{"formula": "Hg3STe2", "sg": "P1", "xc": "MS0", "remark": "doubtful: it includes the strain energy of another functional's geometry", "energy relative to the C2 order with 38% unlike pairs [meV/atom]": 4.732}